Simulation summary

With rev-vdW-DF2, we obtain for atomic hydrogen adsorbed as a layer on Al/Rh-terminated RhAl(110) (in-plane cell area 1.01 nm²) (remark: not checked against measurements) a mean energy of formation per adsorbate from H2(g) at 15.8 per nm² of -0.26 eV, a mean energy of formation per adsorbate from H2(g) at 17.8 per nm² of -0.17 eV, a mean energy of formation per adsorbate from H2(g) at 21.8 per nm² of -0.04 eV and a mean energy of formation per adsorbate from H2(g) at 23.7 per nm² of 0.01 eV.

With ωB97M-V//ωB97X-D3(BJ), we obtain for the gas-phase protolysis Pt(MeCp)(CH3)3 + HI → Pt(MeCp)(CH3)2I + CH4 a κ_Eck at 100 °C for the highest-lying TS of 1.9, a κ_Eck at 200 °C for the highest-lying TS of 1.4, a κ_Eck at 300 °C for the highest-lying TS of 1.3 and a κ_Eck at 400 °C for the highest-lying TS of 1.2.

With LAK on r2SCAN geometries, we obtain for an O atom (bonded to 2 In, 1 Ga and 1 Zn at 1.97 to 2.23 Å) in amorphous multicomponent oxide with In, Ga and Zn cations in a mole ratio of 4:2:3 (sample 2, generated by quenching, no defect introduced) (remark: such values missed their lab check; a learned potential made the glass) a ¹⁷O C_Q of -3.21 MHz.

Calculations on an ordered monolayer of the alkene C12H7F17 (Si-H* + R-CH=CH2 → Si-CH2CH2R*, R = 1H,1H,2H,2H-perfluorodecyl) on H-passivated Si(100)-2×1 surface with H–Si–Si–H dimers (3.38 molecules/nm², 2 per cell) with rev-vdW-DF2 (remark: this kind of calculation missed its lab check) yield a film thickness from the topmost atom of the uncoated substrate to the topmost atom of the monolayer, ignoring hydrogen of 14.0 Å.

Calculations on the gas-phase reaction SeF → Se + F with CCSD(T)//PBE0-D3(BJ) yield a bond dissociation enthalpy, ΔH_298 of 318.8 kJ/mol.

Calculations on an O atom (neighbours Ga at 1.85 Å (which has 4 O), Ga at 1.95 Å (5 O), In at 2.11 Å (4 O); 2.51 Å from the defect) at an O vacancy (charge +1; the missing O was bonded to 3 In and 1 Ga; nearest metals In at 2.1 Å, In at 2.2 Å, In at 2.3 Å, Ga at 2.3 Å and Ga at 3.3 Å) in amorphous-phase InGaZnO4 with HSE06 on r2SCAN geometries (remark: a learned potential made the glass; it may ionize in a larger cell; this form is never the stable one in HSE06) yield a local s spin magnetization inside the PAW sphere of 0.008 electrons and a p-projected spin density integrated over the atomic PAW sphere of 0.029 electrons.

Calculations on a trivalent germanium center (three Ge-Ge back bonds) plus added chlorine near the (001) Ge/HfO2 boundary (0.6 Å deep in Ge, interface 2, bottom Ge(001)/HfO2 interface) with DFT (r2SCAN) (remark: one site in one model; the site was built around H, so may be tight; a lower structure may be missing; the passivant also bonds to other atoms; includes a wider rearrangement of the stack; not checked against measurements) yield a passivation reaction energy ΔEr (products minus reactants, Cl2 molecules as the atom reservoir, EF at mid-gap of Ge) of -2.09 eV and a ΔE_rxn for passivation (HCl in, 1/2 H2 out, EF at Ge midgap, neg. = exothermic) of -1.12 eV.

With PBEsol + transition-state theory with r2SCAN vibrations, we obtain for yttrium monosilicide (space group Cmcm) (Si excess of 0.2 at.%) (remark: the same calculation in r2SCAN missed its lab check on diffusion in compounds; a lower path may exist) an Arrhenius activation energy of the c-axis mass-transport diffusion coefficient of Si (not the tracer coefficient) at 300 °C of 2.50 eV, a log10 D_Si (cm²/s) at 100 °C, ∥ c, net transport, not tracer of -36.1, a log10 D_Si (cm²/s) at 300 °C, ∥ c, net transport, not tracer of -24.4 and a log10 D_Si (cm²/s) at 400 °C, ∥ c, net transport, not tracer of -21.1.

With rev-vdW-DF2, we obtain for an ordered monolayer of the silanetriol C18H40O3Si (O-H* + R-Si(OH)3 → O-Si(OH)2R* + H2O, R = octadecyl) on hydroxylated α-Al2O3(0001), with 15.3 bridging OH per nm² (3.41 molecules per nm², 2 per cell) (remark: this kind of calculation missed its lab check; such changes were mostly too negative; the silanes aren't cross-linked) a work function shift ΔΦ on coating (vacuum-level step, excluding band bending) of 1.00 eV.

With r2SCAN+rVV10, we obtain for a shorted capacitor of polar (Pca21) Hf0.5Zr0.5O2 (001) between Ta-ended TaN(111) electrodes (8 cation planes thick, ordered alloy, rock-salt TaN strained to fit the film, abrupt single-domain model, polarization counted from cubic fluorite) (remark: not checked against measurements; an electrode reconstructed) an out-of-plane electric field Ez inside the film (negative if antiparallel to P) of 3.7 MV/cm.

Calculations on a regular Hf-O bond near the interface of HfO2 on Si(001) (1.7 Å into the amorphous HfO2 from interface 1, the upper (001) face of Si against HfO2, total charge 0, reaction: among the atoms of Hf-O + H2, a step that breaks Si-O and H-H and forms Si-H, O-Hf and O-H) with DFT (r2SCAN) (remark: one path at one site in one model; a more direct path may be much lower; an end point may not be fully relaxed; more than one step, with one saddle converged; not checked against measurements) yield an Ea,rev of 0.98 eV.

With transition-state theory on r2SCAN+rVV10, we obtain for the reaction Mo(NMe2)4 → C8H23MoN4* + H* (by C-H scission; Mo(NMe2)4 = tetrakis(dimethylamido)molybdenum) at a full inhibitor layer of butanethiol (bound by BuSH → C4H9* + S* + ½ H2; 2.7 per nm²), less one molecule per cell, on pristine W(110) (1.48 nm² periodic slab, gas held at 10 Pa) (remark: not checked against measurements; an unconfirmed saddle; with estimated vibrations) an Arrhenius activation energy for reaction from the adsorbed state (250 °C) of 0.58 eV, a log₁₀ of the Arrhenius prefactor for the surface reaction starting from the adsorbed state, in s⁻¹, at 250 °C of 8.6, a log10[k(250 °C)/s⁻¹] for the adsorbed precursor state reacting of 3.0, a common logarithm of the rate coefficient for the reverse process (per second) at 250 °C of 3.0 and a log10 of the probability of reaction per gas-surface collision at 250 °C of -5.4.